PbZnCaAs2 (P-3m1) was studied in HSE06, where its HSE06 band gap of the free-standing monolayer equals 1.31 eV.